DFT results

At the mBEEF level, Ag4Hg2SiGeS2Te6 (Cm) (remark: doubtful: it includes the strain energy of another functional's geometry) shows an energy of formation of -0.22 eV per atom. At the r²SCAN+rVV10 level, substitutional gallium on the magnesium site (Ga_Mg) in tetragonal MgCu2Zn4 (No. 139) (on 1 of 4 sublattice sites) shows a substitution energy of 0.80 eV. At the MS1 level, a (100) slab of orthorhombic Sc2Si3 (No. 43) (9.0 Å slab) shows a theoretical band gap of 0.00 eV. At the PBEsol level, a (10-10) slab of trigonal Au3Bi5Sb (No. 157) (11.7 Å slab) shows a mean distance to the nearest neighbour of 2.840 Å, a distance between the film's outermost nuclei of 10.11 Å and a shortest distance between two atoms of 2.781 Å. At the HSE06 level, substitutional arsenic on the silicon site (As_Si) (5-fold site) in tetragonal SrCuSi3 (No. 107) (on 1 of 27 sublattice sites) shows a substitution energy of -0.05 eV. According to HSE12, a neutral zinc vacancy (V_Zn) (next to 12 Zn) in orthorhombic HfAgZn14 (No. 38) (supercell size: 32 atoms) has a density of states within about 0.4 eV of the Fermi level of 0.245 states/eV per atom. At the BEEF-vdW level, a neutral Ir vacancy in Ti2FeIr (Fm-3m) (32-atom cell) shows a density of states within about 0.4 eV of the Fermi level of 0.708 states/eV per atom, a spin polarisation near the Fermi level of 38.45 %, a net spin moment of the cell of 4.261 μB and a largest spin moment on one atom of 1.454 μB. At the HSE06 level, orthorhombic Nb4CoAg2 (No. 65) shows an energy of formation of 0.39 eV per atom.